First-principles data

We ran HSE06 on r2SCAN geometries on an O atom (bonded to 3 In and 1 Ga; 2.43 Å from the defect) at an O vacancy (charge 0; the missing O was bonded to 3 In and 1 Ga; nearest metals In at 1.5 Å, Ga at 1.8 Å, In at 2.6 Å, In at 2.7 Å and Ga at 3.2 Å) in amorphous InGaZnO4 with a low mass density of 5.53 g cm⁻³ (remark: such values missed their lab check; a learned potential made the glass; includes a lasting rearrangement of the glass) and found that its ¹⁷O quadrupole coupling C_Q (eQV_zz/h) is 2.44 MHz.